Simulation summary

NiCu5, (010) film, about 11 Å thick, with Ag for the outermost Cu / WC / theoretical bandgap energy: 0.00 eV
iron cobalt oxide FeCoO4 (P2/m) / PBE+D3(BJ) / volume per atom: 10.4 Å^3/atom
Pt2GeSi (Pmn21), (100) surface plane, film thickness 5.5 Å / DFT-PBE / mean nearest-neighbor separation: 2.432 angstrom / film thickness t from the outermost nuclear positions: 3.814 angstrom / minimum atomic pair distance r_min: 2.392 angstrom
Al4As3P (P-43m) / AM05 (remark: doubtful: it includes the strain energy of another functional's geometry) / formation energy from the elements: -0.45 eV/atom
CoNiGeSi (Pmm2), (110) surface, 4.4 Å film / DFT (r2SCAN) / mean nearest-neighbor separation: 2.299 angstrom / film thickness t from the outermost nuclear positions: 2.365 angstrom / minimum atomic pair distance r_min: 2.220 angstrom
NbPS (Immm), (001) surface plane, film thickness 12.0 Å / DFT (LDA) (remark: doubtful: it includes the strain energy of another functional's geometry) / γ_surf: 1.54 J m-2
full-Heusler SnCo2Ti, (110) surface plane, film thickness 6.4 Å / DFT (LDA) / density of states within about 0.2 eV of the Fermi energy: 0.718 states/eV per atom / maximum local spin moment: 0.000 μB
Cd4YSbS2O2 (P4/mmm) / LAK / density of states within about 0.4 eV of the Fermi energy: 0.090 states/eV per atom
Mg-Zn compound Mg2Zn (C2/c), (001) surface plane, film thickness 12.4 Å / DFT (LDA) / E_vac − EF: 4.02 eV
1H-AlCaSi, (11-20) surface plane, film thickness 6.3 Å / DFT-PBE / mean nearest-neighbor separation: 2.676 angstrom / film thickness t from the outermost nuclear positions: 4.396 angstrom / minimum atomic pair distance r_min: 2.429 angstrom
Ti2AlGaO6 (R3) / AM05 / magnetic moment: 0.20 μB per atom
titanium tantalum silicide TiTaSi2 (R-3m), (11-20) surface plane, film thickness 7.2 Å / DFT-PBE / mean nearest-neighbor separation: 2.516 angstrom / film thickness t from the outermost nuclear positions: 5.961 angstrom / minimum atomic pair distance r_min: 2.454 angstrom
hafnium tungsten oxide HfWO4 (P21), neutral missing oxygen atom (VO) (site 4 of 4), relative to the pure elements, supercell of 24 atoms / DFT (LDA) (remark: doubtful: it includes the strain energy of another functional's geometry) / formation energy E_f: 6.28 eV
Zn2Mg6Te7Se (Imm2) / DFT (r2SCAN) / mean nearest-neighbour (NN) distance of selenium for a coordination number of 6: 2.973 angstrom
PdNiGeSi (P21), (001) surface, 11.1 Å film / DFT-PBEsol / γ_surf: 1.14 J m-2
Ga5AsSb4 (I-4m2), (100) surface, 8.7 Å film / DFT-PBE / electron affinity: 4.14 eV
Al2Ga3BAsSb5 (Cm) / DFT (LDA) / volume per atom: 25.1 Å^3/atom
rhombohedral gallium(III) fluoride / DFT-PBE / unit cell dimension a: 5.097 angstrom / c lattice constant: 13.38 angstrom [expt.: a = 5, c = 12.97 Å (VF3 type)]
HgMnO3 (Pm-3m), neutral Mn vacancy, 40-atom cell / hybrid DFT (HSE06) / net spin magnetisation per cell: 19.72 μB / maximum local spin moment: 2.512 μB
lanthanum hafnium zirconium oxide La4Hf3ZrO14 (R-3m) / DFT (r2SCAN) / electron effective mass: 2.63 m₀
potassium yttrium tetrafluoride (KYF4), slab cut parallel to the (11-20) plane, film thickness ~8 Å, plane indexed on the ordered lattice, Cs replacing the outermost K atoms / DFT-PBE / mean nearest-neighbor separation: 2.285 angstrom / distance between the outermost atomic planes: 7.209 angstrom / minimum distance d_min from a substitution site to any atom in the rest of the slab: 2.971 angstrom
Sn2S3Se (Cm), atomically thin sheet, 2-layer / HSE06@PBE (remark: doubtful) / IP: 6.62 eV
AgCuAs2S2 (Pmn21), (100) surface, 5.8 Å film / DFT-PBE / IP: 5.00 eV
magnesium cadmium telluride MgCdTe2 (R3m), neutral tellurium-on-magnesium antisite defect (TeMg), relative to the pure elements, supercell of 28 atoms / SevenNet-l3i5 (machine-learned potential) / formation energy E_f: 2.65 eV